Computed values

formula & symmetry & case & method & result \\
\hline
cubic AlAgNiTi & No. 216 & - & PET-OMat-S (machine-learned potential) & elastic constant C44 67.90 GPa; Poisson's ratio (Hill average) 0.389 \\
TiMnCo6 & P4/mmm & - & MACE-MPA-0 (machine-learned potential) & elastic constant C44 129.3 GPa; Poisson's ratio (Hill average) 0.283; longitudinal speed of sound in a polycrystal 5.559 km/s; transverse speed of sound in a polycrystal 3.056 km/s; elastic Debye temperature 449.2 K \\
rhombohedral PuO & No. 166 & - & DFT-PBEsol & elastic constant C44 139.5 GPa; largest spin moment on one atom 4.221 μB; Poisson's ratio (Hill average) 0.248; longitudinal speed of sound in a polycrystal 4.396 km/s; transverse speed of sound in a polycrystal 2.546 km/s; elastic Debye temperature 348.4 K \\
trigonal Ge$_2$MgSSe$_2$ & No. 164 & - & PET-MAD-S 1.6 (machine-learned potential) & elastic constant C44 48.11 GPa; Poisson's ratio (Hill average) 0.247; longitudinal speed of sound in a polycrystal 4.938 km/s; transverse speed of sound in a polycrystal 2.864 km/s; elastic Debye temperature 341.8 K \\
tetragonal Ni$_4$Pt$_4$Fe & No. 139 & - & MACE-MPA-0 (machine-learned potential) & elastic constant C44 123.7 GPa; Poisson's ratio (Hill average) 0.325; longitudinal speed of sound in a polycrystal 4.820 km/s; transverse speed of sound in a polycrystal 2.453 km/s; elastic Debye temperature 345.3 K \\
Hg2Cd5S4Se3 & R3m & - & PET-OMAD-S (machine-learned potential) & elastic constant C44 12.68 GPa; Poisson's ratio (Hill average) 0.377; longitudinal speed of sound in a polycrystal 3.538 km/s; transverse speed of sound in a polycrystal 1.573 km/s; elastic Debye temperature 177.6 K \\
tetragonal Cu$_2$Cs$_3$I & No. 123 & - & DFT-PBEsol & elastic constant C44 2.73 GPa; Poisson's ratio (Hill average) 0.273; longitudinal speed of sound in a polycrystal 2.018 km/s; transverse speed of sound in a polycrystal 1.127 km/s; elastic Debye temperature 109.0 K \\
Cd2Hg3Te5 & I-4m2 & - & Stillinger-Weber (force field) & elastic constant C44 19.73 GPa; Poisson's ratio (Hill average) 0.328; longitudinal speed of sound in a polycrystal 2.993 km/s; transverse speed of sound in a polycrystal 1.515 km/s; elastic Debye temperature 156.4 K \\
HfIr3 & Pm-3m & at 2 GPa & DFT-r2SCAN & elastic constant C44 228.6 GPa; Poisson's ratio (Hill average) 0.265; longitudinal speed of sound in a polycrystal 5.119 km/s; transverse speed of sound in a polycrystal 2.895 km/s; elastic Debye temperature 386.8 K \\
Co5GaAl4 & P4/mmm & - & PET-OMat-S (machine-learned potential) & elastic constant C44 132.6 GPa; Poisson's ratio (Hill average) 0.275; longitudinal speed of sound in a polycrystal 6.658 km/s; transverse speed of sound in a polycrystal 3.707 km/s; elastic Debye temperature 541.9 K \\
rhombohedral SnCd$_3$Se$_2$Te$_2$ & No. 160 & - & PET-MAD-S 1.6 (machine-learned potential) & elastic constant C44 24.16 GPa; Poisson's ratio (Hill average) 0.309; longitudinal speed of sound in a polycrystal 3.505 km/s; transverse speed of sound in a polycrystal 1.843 km/s; elastic Debye temperature 205.8 K \\
hexagonal Sn$_4$Co$_2$Y$_3$ & No. 174 & - & PET-OMat-S (machine-learned potential) & elastic constant C44 52.54 GPa; Poisson's ratio (Hill average) 0.275; longitudinal speed of sound in a polycrystal 4.388 km/s; transverse speed of sound in a polycrystal 2.445 km/s; elastic Debye temperature 289.9 K \\
trigonal BiTlKH & No. 156 & keeping the KInBiH lattice & DFT-PBEsol & elastic constant C44 10.94 GPa; Poisson's ratio (Hill average) 0.280; longitudinal speed of sound in a polycrystal 2.262 km/s; transverse speed of sound in a polycrystal 1.250 km/s; elastic Debye temperature 136.2 K \\
rhombohedral SnMg$_4$Se$_5$ & No. 166 & - & MACE-MPA-0 (machine-learned potential) & elastic constant C44 39.16 GPa; Poisson's ratio (Hill average) 0.254; longitudinal speed of sound in a polycrystal 4.788 km/s; transverse speed of sound in a polycrystal 2.750 km/s; elastic Debye temperature 323.0 K \\
rhombohedral ordered Hg$_{0.4}$Cd$_{0.6}$S$_{0.6}$Se$_{0.4}$ & No. 160 & - & PET-OMat-S (machine-learned potential) & elastic constant C44 14.02 GPa; Poisson's ratio (Hill average) 0.346; longitudinal speed of sound in a polycrystal 3.428 km/s; transverse speed of sound in a polycrystal 1.662 km/s; elastic Debye temperature 183.2 K \\
TiCr2AlC2 & P63/mmc & - & PET-OMat-S (machine-learned potential) & elastic constant C44 131.7 GPa; Poisson's ratio (Hill average) 0.196; longitudinal speed of sound in a polycrystal 7.848 km/s; transverse speed of sound in a polycrystal 4.824 km/s; elastic Debye temperature 713.5 K \\